First-principles data

Formula  Symmetry  System  Functional  Remark  Defect formation energy of dissolved Mg, chemical potentials fixed by bulk Mg and bulk Si [eV]
hexagonal titanium silicide (Ti5Si3)  P6_3/mcm  Mg_Si center  PBEsol on r2SCAN geometries  not checked against measurements  3.74